K2TaAsO6 (Fm-3m)
functional: MACE-MPA-0 (machine-learned potential)
lowest optical-branch frequency at the BZ center (negative for an imaginary mode): 179.2 cm-1